Crystal & Space group & Method & Result \\
\hline
Ca$_2$Ni$_3$RuGe$_4$ & P$\bar{4}$m2, no. 115 & r²SCAN & permittivity at 633 nm (ε1) -7.0; permittivity at 633 nm (ε2) 16 \\
CuNi$_5$Se$_8$ & F$\bar{4}$3m, no. 216 & r²SCAN & magnetisation 0.071 T; spin polarisation at Fermi level 67 % \\
FeO$_3$ & C2/m, no. 12 & r²SCAN+U+rVV10 & mean Bader basin volume (Fe) 8.6 Å³; mean Bader basin volume (O) 14.4 Å³ \\
In$_3$SeF$_7$ & P3m1, no. 156 & r²SCAN+rVV10 & electron mass (in the ab plane) 0.53 m_e; electron mass (along c) 0.63 m_e \\